r2SCAN meta-GGA predicts that a Zn atom (bonded to 4 O; 2.69 Å from the defect) at interstitial H (charge +1; as a hydroxyl; nearest metals Ga at 2.3 Å, In at 2.6 Å, Ga at 2.6 Å, Zn at 2.7 Å and Ga at 2.9 Å) in amorphous InGaZnO4 (remark: not checked against measurements; a learned potential made the glass; without the cell's charged background, about 0.2 eV higher per unit of positive charge; with the core hole its sign may differ) has an initial-state Zn 1s core-level shift (CLS) from the mean Zn binding energy in the defect-free film of 0.07 eV and an initial-state chemical shift of the Zn 1s XPS binding energy from the same atom's defect-free value of 0.15 eV.